We ran r2SCAN+U on LiSrCrF6 [P-31c] (remark: the magnetic order is undecided) and found that its magnetic moment per atom is 0.33 Bohr magnetons per atom.

We ran HSE06 hybrid DFT on KHfO2F [P4/mmm] and found that its cell volume per atom is 14.3 A^3/atom.